r2SCAN+rVV10 run on unpassivated Ru(0001) surface, reaction WCl4* → WCl3* + Cl* (further dissociation; following WCl5 → WCl4* + Cl*; the grafted W is bonded to four Ru of the surface), lateral cell area of 1.01 nm² (remark: not checked against measurements) finished: energy of the products relative to the reactants = -0.22 eV, ΔEr to the product at the lowest-energy site found = -0.58 eV
optB88-vdW//rev-vdW-DF2 run on the reaction Rh(CH2CHCHCH2)(Cp)* + O* → Rh(CH2CHCCH2)(Cp)* + OH* on Rh(211) (remark: this method puts whole depositions too far uphill) finished: surface reaction energy ΔE, each adsorbate in its own cell = -0.76 eV